At the r2SCAN level, AlCrP2O2N4 (Cm) shows a shear modulus G of 170 GPa and a Young's modulus (Y) of 413 GPa.
According to r²SCAN+rVV10, Au2Cd3 (P-3m1) has a shear modulus G of 18 GPa and a Young's modulus (Y) of 52 GPa.